First-principles data

Hf3TaAl2C2 (P3m1) was studied in DFT-r2SCAN, where its compression modulus equals 159 GPa.
monoclinic O7 P2 Pd2 (C2/c, #15) was studied in DFT-r2SCAN, where its compression modulus equals 62 GPa.
Within r2SCAN+rVV10, monoclinic K1 Nb1 S2 (P2$_1$/m, #11) is found to have a compression modulus of 72 GPa.
rhombohedral Cr2 Mn1 Ni1 O6 (R3, #146) was studied in r2SCAN+U, where its compression modulus equals 223 GPa.
hexagonal Ga1 Si1 Y1 (P-6m2, #187) was studied in DFT-r2SCAN, where its compression modulus equals 92 GPa.
Within DFT-r2SCAN, hexagonal C1 Nb2 Si1 (P6$_3$/mmc, #194) is found to have a compression modulus of 217 GPa.
Within DFT-r2SCAN, CuPt-ordered Ga2AsP (R3m) is found to have a compression modulus of 80 GPa.
Within r2SCAN+U, monoclinic ordered K$_{0.5}$Na$_{0.5}$MoO$_2$ (C2/m, #12) is found to have a compression modulus of 107 GPa.
tetragonal K1 Mg1 O12 Pb2 V3 Zn1 (I4$_1$/a, #88) was studied in r2SCAN+U, where its compression modulus equals 101 GPa.
Within DFT-r2SCAN, Ti7N8 (Fm-3m) is found to have a compression modulus of 268 GPa.
Within DFT-r2SCAN, orthorhombic O4 Ta1 Ti1 (Cmmm, #65) is found to have a compression modulus of 228 GPa.
orthorhombic As2 Ba2 Ge1 P2 (I2$_1$2$_1$2$_1$, #24) was studied in DFT-r2SCAN, where its compression modulus equals 45 GPa.
trigonal Al7 Zr11 (P-31m, #162) was studied in DFT-PBEsol, where its compression modulus equals 110 GPa.
Within r2SCAN+rVV10, Na2TlBi (Fm-3m) is found to have a compression modulus of 27 GPa.
Within r2SCAN+rVV10, orthorhombic Ge1 S1 Sb1 (P222$_1$, #17) is found to have a compression modulus of 26 GPa.
trigonal C2 Hf3 Zr2 (P3m1, #156) was studied in DFT-PBEsol, where its compression modulus equals 138 GPa.
K2Ti4O9 (C2/c) was studied in r2SCAN+U, where its compression modulus equals 75 GPa.
Within DFT-r2SCAN, tetragonal Ge1 Ir4 Pd4 (I4/mmm, #139) is found to have a compression modulus of 257 GPa.
Within DFT-r2SCAN, monoclinic Dy1 O6 Pb1 Sr1 Ta1 (P2$_1$/c, #14) is found to have a compression modulus of 121 GPa.
Within DFT-r2SCAN, SnGe3O8 (Cmmm) is found to have a compression modulus of 237 GPa.
Within DFT-r2SCAN, orthorhombic Cd1 Ir3 O8 (Cmmm, #65) is found to have a compression modulus of 233 GPa.
Na9Ho8F33 (P1) was studied in DFT-r2SCAN, where its compression modulus equals 46 GPa.
hexagonal K1 O3 Ru1 (P6$_3$/mmc, #194) was studied in DFT-r2SCAN, where its compression modulus equals 136 GPa.
Within r2SCAN+rVV10, As2SeS2 (P21/c) is found to have a compression modulus of 20 GPa.